First-principles data

the Al/Sc-terminated Al3Sc(111) surface with adsorbed Al(N(CH3)2)Br was studied in r2SCAN+rVV10//rev-vdW-DF2 (remark: the same calculation in rev-vdW-DF2 missed its lab check), where its reaction energy of formation from solid aluminum and the gases HBr, CH4, NH3 and H2 equals -0.78 eV. An O atom (bonded to 1 In and 3 Zn; 3.41 Å from the defect) at an O vacancy holding two H (charge 0; as two H on metals; the missing O was bonded to 3 In and 1 Zn; nearest metals In at 2.0 Å, In at 2.5 Å, Zn at 2.5 Å, In at 2.7 Å and In at 2.8 Å) in amorphous phase of In-Ga-Zn-O with 5:1:3 cation stoichiometry was studied in r2SCAN (remark: not checked against measurements; a learned potential made the glass; includes a lasting rearrangement of the glass; with the core hole its sign may differ), where its initial-state contribution to the O 1s binding energy shift from the average over O atoms in the defect-free film equals 0.09 eV and its initial-state contribution to the O 1s binding energy shift, referenced to the same atom with no defect present equals 0.34 eV.